Simulation summary

monoclinic GaIn3S3Te (Pm, #6), (001) biaxial strain, ε = +0.5%
functional: DFT (r2SCAN)
static dielectric constant: 15.8

SrH2PbO2BrCl (Cm)
functional: LAK
electron effective mass m*: 0.81 m0

trigonal N6Sc5Y (P-3m1, #164)
functional: DFT (r2SCAN)
stiffness matrix element C33: 428.8 GPa
stiffness matrix element C44: 153.0 GPa
ν_VRH: 0.193
longitudinal acoustic velocity (polycrystalline average): 9.467 km s⁻¹
shear sound speed (polycrystalline): 5.839 km s⁻¹
θ_D from the mean sound velocity: 837.9 K

tetragonal LiS2Y (P4/mmm, #123)
functional: evGW@r2SCAN
calculated bandgap: 2.27 eV